Computed values

Within hybrid DFT (HSE06), the carbon–silicon complex (CO–SiHf) in HZO (HfZrO₄) (Pc, #7) (polar orthorhombic phase, Hf and Zr in alternate (001) planes, charge +1, spin 1/2, on the O site with 2 Hf and 1 Zr at a mean 2.11 Å, about C1 symmetry, nucleus: Hf with 7 O at 2.09 to 2.24 Å, 3.11 Å from the atom with the most spin) (remark: the isotropic part lacks core polarization) is found to have a principal ¹⁷⁷Hf hyperfine value (smallest in size) of 22.5 MHz, a principal ¹⁷⁷Hf hyperfine value (middle in size) of 22.6 MHz and a principal ¹⁷⁷Hf hyperfine value (largest in size) of 26.5 MHz.
The carbon–scandium complex (CO–ScHf) in monoclinic hafnia (P2₁/c, #14) (charge 0, spin 1/2, on the O site with 3 Hf at a mean 2.08 Å, about C1 symmetry, nucleus: Hf with 6 O at 2.01 to 2.29 Å and 1 C at 2.49 Å, 2.49 Å from the atom with the most spin) was studied in hybrid DFT (HSE06) (remark: the isotropic part lacks core polarization), where its principal ¹⁷⁷Hf hyperfine value (smallest in size) equals 75.4 MHz, its principal ¹⁷⁷Hf hyperfine value (middle in size) equals 75.5 MHz and its principal ¹⁷⁷Hf hyperfine value (largest in size) equals 96.0 MHz.